Formula & Symmetry & Functional & Result \\
\hline
In₄IrRuSr₂ & Amm2 & r²SCAN & unscreened plasma frequency 3.89 eV; root-mean-square Fermi velocity 5.04 ×10⁵ m/s; electrical resistivity times electron MFP 17.8 ×10⁻¹⁶ Ω m²; ωp,min 2.16 eV; largest intraband plasma frequency 4.76 eV; product of resistivity and electron mean free path along the most favourable axis 11.9 ×10⁻¹⁶ Ω m² \\
iridium diphosphide (IrP₂) & P2₁/c & r²SCAN & electron effective mass m* along a direction tilted 14° from the reciprocal axis a* 0.52 m0; conduction-band effective mass at 14° from the c axis 1.2 m0; electron effective mass along [010] 1.4 m0 \\
BaLi₂MnO₈V₂ & P3̄ & r²SCAN+U & electric field gradient (EFG) Vzz at vanadium nuclei 1.74 ×10²¹ V/m²; EFG asymmetry (V) 0.00; modulus of the vanadium nuclear quadrupole coupling e²Qq/h 2.19 MHz; maximum vanadium nuclear quadrupole resonance (NQR) frequency 0.470 MHz \\
HfIn₂Pd₃ & Cmmm & r²SCAN & density of electronic states at εF 0.30 per eV per atom \\
C₅H₁₂AlN & P2₁/c & r²SCAN+rVV10 & average Bader charge of N -1.59 e; average Bader charge of H -0.12 e; average Bader charge of Al 2.36 e; average Bader charge of C 0.13 e \\
Cu₃Mn & Pm3̄m & r²SCAN & density of electronic states at εF 0.45 per eV per atom \\
AtCl₂Gd & C2/m & r²SCAN+rVV10 & net spin moment 0.00 μB per atom \\
B₁₂EuH₁₂ & P31c & r²SCAN & me* 4.60 m0 \\
CsPbTmBr6 & P312 & r²SCAN+rVV10 & shortest Tm–Br distance 2.76 angstrom; shortest Pb–Br distance 3.01 angstrom; shortest Cs–Br distance 3.55 angstrom \\
InNi₄Pd & F4̄3m & r²SCAN & unscreened Drude ħω_p 5.24 eV; −ε1/ε2 at 633 nm 0.49; solar-weighted absorptance of an optically thick sample 33 %; visible transmittance T_vis at a film thickness of 10 nm 26 %; mean ε2 over 800–2500 nm (interband only, no Drude term) 37 \\
HKO₆SiU & P2₁ & r²SCAN & me* 37.00 m0 \\
CeP₅ & P2₁/m & r²SCAN & average Bader charge of Ce 1.74 e; average Bader charge of P -0.35 e \\